[r²SCAN+U] NiTi(BO3)2 (R-3), neutral O vacancy, O-rich: formation energy = 6.1 eV
[HSE] Sr3Ge7Si5O27 (P1): calculated min. direct gap = 5.67 eV, calculated electronic band gap Eg with SOC included = 5.66 eV, formation energy with respect to competing phases = 19 meV per atom
[derived from HSE06, and from the study of a defect (r²SCAN, against HSE06's band edges, with one trapped carrier's self-interaction removed), and from the study of a defect (r²SCAN, against HSE06's band edges)] trigonal LiNbO3, interstitial H atom: H⁺ formation energy at the hydrogen donor level = 1.71 eV
[r²SCAN+U] La2NiGeO6 (R-3): ρ = 7.13 g/cm³, formation energy with respect to competing phases = -2 meV per atom